DFT results

Within r2SCAN, cubic SrAg3Ti4O12 in #204 is found to have a Bader partial charge averaged over Ag sites of 1.03 e, a Bader partial charge averaged over Sr sites of 1.61 e, a Bader partial charge averaged over Ti sites of 2.35 e and a Bader partial charge averaged over O sites of -1.18 e.

Within r2SCAN, tetragonal Y2CoCdC in #123 is found to have a Bader partial charge averaged over Y sites of 1.65 e, a Bader partial charge averaged over Co sites of -0.22 e, a Bader partial charge averaged over Cd sites of -1.36 e and a Bader partial charge averaged over C sites of -1.71 e.

Within r2SCAN, monoclinic Hf2V4Si3C3 in #15 is found to have a Bader partial charge averaged over Hf sites of 1.70 e, a Bader partial charge averaged over V sites of 1.22 e, a Bader partial charge averaged over Si sites of -0.91 e and a Bader partial charge averaged over C sites of -1.85 e.

La4Rh7Ga6 in Im-3m was studied in r2SCAN, where its Bader partial charge averaged over La sites equals 1.52 e, its Bader partial charge averaged over Rh sites equals -0.86 e and its Bader partial charge averaged over Ga sites equals -0.01 e.

Within r2SCAN+rVV10, rhombohedral CaAuSb in #160 is found to have a Bader partial charge averaged over Ca sites of 1.44 e, a Bader partial charge averaged over Au sites of -0.99 e and a Bader partial charge averaged over Sb sites of -0.45 e.

rhombohedral RhSe in #160 was studied in r2SCAN, where its Bader partial charge averaged over Rh sites equals 0.21 e and its Bader partial charge averaged over Se sites equals -0.21 e.

PdAu3Zn8 in P1 was studied in r2SCAN, where its Bader partial charge averaged over Pd sites equals -0.48 e, its Bader partial charge averaged over Au sites equals -0.78 e and its Bader partial charge averaged over Zn sites equals 0.35 e.

Within r2SCAN, Sr3BiV3O12 in C2/m is found to have a Bader partial charge averaged over Sr sites of 1.66 e, a Bader partial charge averaged over Bi sites of 2.08 e, a Bader partial charge averaged over V sites of 2.24 e and a Bader partial charge averaged over O sites of -1.15 e.